Calculated properties

Calculations on the first transition state in the aqueous cleavage of the Ge-N bond of Ge(OH)3-NHGe(OH)3 (a cluster model of the oxidised surface of a nitride of Ge) by HF (3 further explicit waters, etchant at 1 mol/L, associative path; at this point: Ge-F forms and H transfer) with ωB97M-V/SMD//B3LYP-D4 yield a Wiberg bond order between the central Ge and the leaving N of 0.82, an IAO partial charge of the central Ge of 1.71 e, an IAO-derived partial atomic charge on the N being displaced of -1.09 e and a Ge-F Wiberg bond order (forming bond) of 0.13.